Formula & Case & Functional & Remark & Greatest recoil energy of any of the slab's C atoms [eV] \\
\hline
graphite(0001) surface & one impact of a neutral 5 eV Ar atom, 60° off-normal incidence, aimed along a line 1.79 Å from one top-layer C atom and 1.37 Å from another, substrate temperature 0 K & r2SCAN molecular dynamics & the total energy wasn't well conserved; one trajectory, not a mean & 0.19 \\